First-principles data

Crystal; Symmetry; Case; Functional; Remark; Result
YSc4AlN6; C2/m; (100) surface, 9.5 Å film; mTASK; -; ionization potential 2.49 eV
(101)-oriented theta-Al2Cu surface; I4/mcm, tetragonal; thickness t = 7.5 Å; PBEsol; -; work function 4.53 eV
HfZr2MoN4; P3m1, trigonal; P_N (next to 3 Hf and 3 Mo), 1 in every 16 substituted; GAM; -; density of states within about 0.4 eV of the Fermi level 0.414 states/eV per atom
Rb4AuBr3; Cmmm, orthorhombic; V_Rb× (next to 1 Au and 5 Br), 32-atom supercell; RS-DDH; -; "calculated widest gap near the Fermi level 3.588 eV; calculated gap between filled and empty levels 1.080 eV; net spin moment of the cell 1 μB; largest spin moment on one atom 0.518 μB"
Th7Te12; P-6; -; HISS; -; density of states within about 0.4 eV of the Fermi level 0.223 states/eV per atom
(101)-oriented scheelite YLF surface; -; thickness t = 9.3 Å; r²SCAN+rVV10; doubtful: the cell's symmetry or starting geometry may have kept it from a lower structure; ionization potential 8.46 eV
LaSc5Zn4; -; thin film exposing the (101) face, thickness ≈ 10 Å, indices referred to the ordered cell; vdW-DF2; -; calculated band gap 0.00 eV
Ta5NbC6; P-3m1, trigonal; V_Nb×, 48-atom supercell; r2SCAN; -; "mean outward shift of the defect site's first shell of neighbours 0.039 Å; largest shift of a host atom 0.089 Å"